[LAK on r2SCAN geometries] amorphous InZnO_x (In/Zn = 1/1), In atom (bonded to 5 O; 2.57 Å from the defect) at interstitial H (charge +1; as a hydroxyl; nearest metals In at 2.6 Å, In at 2.7 Å, In at 2.8 Å, Zn at 3.0 Å and In at 3.1 Å) (remark: such values missed their lab check, which had only other elements; a learned potential made the glass): ¹¹⁵In C_Q = 300 MHz